formula	system	theory	remark	result
HCOOH* → HCOO* + H* on EtCp-precovered Ru(101̄5) (1.8 EtCp/nm²)	1.69 nm² cell	harmonic transition-state theory on rev-vdW-DF2	this method missed its lab check on clean surfaces' barriers; any barrier to entering the layer is left out	log10 of the reactive uptake coefficient at 300 °C, excluding site blocking by the layer 0.0
reaction RhF5* → RhF4* + F* on Si-terminated MnP-type RhSi(011) (axes b < a < c) precovered with 7.6 F per nm²	1.58 nm² cell	harmonic transition-state theory on RPBE//rev-vdW-DF2	the surface itself rearranges; the layer rearranges into a higher form than its reference, and a lower one may exist; an adsorbed state may be short-lived; the search may have missed a lower arrangement of the layer	log10 of the forward rate coefficient in s⁻¹ at 200 °C 12.1; log10 of the forward rate coefficient in s⁻¹ at 300 °C 12.2; log10 of the forward rate coefficient in s⁻¹ at 400 °C 12.3
(0001) face of bare cobalt	ordered monolayer of the phosphonic acid C18H39O3P (R-PO(OH)2 → RPO3* + H2, R = octadecyl), 3.17 molecules per nm², 1 per cell	r2SCAN+rVV10 on rev-vdW-DF2 geometries	not checked against measurements	SAM formation energy per molecule vs the unfunctionalized surface and gas-phase precursor (negative if exothermic) -2.98 eV; work function of the surface without the monolayer 5.13 eV
p(2×2) asymmetric-dimer reconstruction of bare Si(100)	etch step COF2(g) → COF (on 2 Si) + F (on 1 Si) (COF2 breaking its C-F bond), 1.18 nm² cell	HSE06-D3(BJ)//r2SCAN+rVV10	not checked against measurements; the adsorbed state is a chemically bound adduct; the path starts from an adduct	pre-reaction adsorption energy, negative for a bound state -1.38 eV
Hf(NMe2)4 adsorbed on Ge(111), with one H on each top Ge atom	coverage 0.80 per nm², intact	RPBE-D3//r2SCAN+rVV10	not checked against measurements	adsorption energy (negative if bound) -0.60 eV
α-cristobalite SiO₂(101) surface with 4.9 single silanol groups/nm²	reaction Y-O-H* + LaCp3 → Y-O-La(C5H5)2* + CpH (next cycle's ligand exchange; following O-H* + YCp3 → O-Y(C5H5)2* + CpH and then O-Y(C5H5)2* + H2O → O-Y(C5H5)(OH)* + CpH and then O-Y(C5H5)(OH)* + H2O → O-Y(OH)2* + CpH; the grafted Y is bonded to three O and one OH of the surface), 1.63 nm² cell	r2SCAN+rVV10	this method missed its lab check on barriers; a surface group had already gained or lost an atom, unlike in the equation; the starting fragment isn't quite the equation's	ΔE‡ relative to the adsorbed reactants 1.15 eV; ΔE‡ relative to separated reactants -0.82 eV; reverse barrier from the adsorbed products 0.20 eV; overall barrier height including desorption, max(E_j − E_i) over all states i and later states j 1.74 eV
rhombohedral AlLaO₃	interstitial Mn diffusion, path: the lowest for long-range travel, charge +2	PBEsol	rough, as the host's stress is far from linear; a rival form or path lies close; the supercell may bias an open shell's anisotropy; not checked against measurements	biaxial strain sensitivity of the activation energy for migration, (001) plane, tension positive -157 meV/%; smallest signed change in migration barrier per unit tensile strain over all orientations, uniaxial stress along [100] -234 meV/%; highest change in migration barrier per unit tensile strain over all orientations, uniaxial stress along [100] 159 meV/%
gaseous ZrCl4(PMe3)	name: tetrachloro(trimethylphosphine)zirconium	binary-encounter-Bethe (BEB) theory on G0W0 levels//ωB97X-D3(BJ)	not checked against measurements	rate coefficient for ionization by electron impact (Maxwell–Boltzmann distribution, k_BT_e = 2 eV) 6.6e-16 m³/s; rate coefficient for ionization by electron impact (Maxwell–Boltzmann distribution, k_BT_e = 3 eV) 6.1e-15 m³/s; rate coefficient for ionization by electron impact (Maxwell–Boltzmann distribution, k_BT_e = 5 eV) 4.3e-14 m³/s; rate coefficient for ionization by electron impact (Maxwell–Boltzmann distribution, k_BT_e = 10 eV) 2.2e-13 m³/s